[HSE06 (VASP, unrelaxed, k points: 2)] a-Ti₀.₅₀Si₀.₅₀/Si (contact sample 26, dopant: B_Si, plane 4, site 1, NN: 4 Si): segregation energy from the bulk = -0.98 eV, shift of the electron barrier = 0.732 eV
[r2SCAN (VASP, unrelaxed, k points: 2, spin orbit: False)] a-Hf₀.₅₀Si₀.₅₀/Si (contact sample 2, dopant: P_Si, plane 5, site 1, NN: 4 Si): segregation energy from the bulk = -0.21 eV, shift of the electron barrier = -0.600 eV
[r2SCAN (our DFT code, on VASP's structure)] substitutional selenium impurity at the Si₀.₅Ge₀.₅/amorphous Ti₀.₆₂(Si,Ge)0.38 junction (sample 3, atomic plane 3, germanium site 3, adjacent to 1 titanium, 1 germanium and 2 silicon atoms): segregation energy from the bulk = -2.01 eV, shift of the electron barrier = -0.470 eV
[HSE06+SOC] Sn dopant occupying Si site 1 in layer 1 of an amorphous Ti₀.₅₀(Si,Ge)0.50 contact to Si₀.₅Ge₀.₅ (2 Ge and 2 Si nearest neighbors, sample 13): segregation energy from the bulk = 0.11 eV, shift of the electron barrier = 0.017 eV
[HSE06+SOC] P substituting for Ge in the amorphous Ti₀.₆₂(Si,Ge)0.38 contact film on Si₀.₅Ge₀.₅ (site 9, 9 Ti neighbors, sample 1): segregation energy from the bulk = -1.94 eV, shift of the electron barrier = -0.018 eV
[HSE06+SOC] B dopant occupying Si site 1 in layer 2 of an amorphous Ti₀.₃₃(Si,Ge)0.67 contact to Si₀.₅Ge₀.₅ (2 Ge and 2 Si nearest neighbors, sample 2): segregation energy from the bulk = -0.1 eV, shift of the electron barrier = 0.374 eV
[HSE06+SOC] Ga dopant occupying Si site 2 in layer 4 of an amorphous Ti₀.₆₂(Si,Ge)0.38 contact to Si₀.₅Ge₀.₅ (2 Ge and 2 Si nearest neighbors, sample 1): segregation energy from the bulk = -0.24 eV, shift of the electron barrier = 0.649 eV
[r2SCAN (VASP, relaxed, k points: 3)] wide sample 3 of the Si/amorphous Ti₀.₅₀Si₀.₅₀ junction with Si replaced by Se at site 6 of the film (coordination shell of 7 Ti and 2 Si): segregation energy from the bulk = -1.18 eV, shift of the electron barrier = 0.028 eV, volume added by the dopant = 8.47 Å³